First-principles data

| formula | case | method | remark | dopant segregation energy (mid-film reference, negative when segregation is favored) [eV per La] |
|---|---|---|---|---|
| a free-standing (001) film of 6 cation layers cut from polar orthorhombic (Pca21) ZrO2 | polar axis c, 1×2 cell, with 2 × (OH⁻ added on the positive face and H⁺ added on the negative face), doped with 1 La for Zr and 1 F for O per 53 Å² cell, dopants in the outermost cation layer at the polarization's negative face | LDA on r2SCAN+rVV10 geometries | the same calculation in r2SCAN+rVV10 missed its lab check; includes a rearrangement of a face with the dopants in the middle | -1.502 |